Calculated properties

Zn5Al (C2/m)
functional: r²SCAN
reflectance (λ = 450 nm): 77 %
reflectance (λ = 550 nm): 82 %
reflectance (λ = 633 nm): 94 %
reflectance (λ = 650 nm): 94 %

NiRuS4 (P21/c)
functional: r²SCAN
⟨μ_spin(Ni)⟩ including induced moments: 1.74 Bohr magnetons